In2O3 in the amorphous phase, O atom (neighbours In at 2.03 Å (which has 5 O), In at 2.05 Å (5 O), In at 2.09 Å (6 O)), quenched structure 5, no defects, broadening of 1 eV, energy axis shifted so the ZnO peak matches experiment / LAK with a full core hole on r²SCAN geometries (remark: such values missed their lab check; a learned potential made the glass) / E_onset (O K-edge, σ = 0.25 Mb): 531.43 eV / intensity-weighted mean energy of the O K-edge absorption (528–548 eV): 538.36 eV / energy of the 1st of 2 peaks in the oxygen K-edge X-ray absorption spectrum: 533.3 eV / position of the 2nd of 2 oxygen K-edge absorption peaks: 536.1 eV
2H-WSe2 [P63/mmc], vacancy of Se, net spin 0 μB at charge 0 and 1 μB at charge -1 / HSE (remark: such barriers missed their lab check, and real ones can be far lower) / Marcus-theory energy barrier to electron capture, initial charge 0: 0.08 eV / Marcus activation energy for hole capture by the defect in charge state -1: 2.22 eV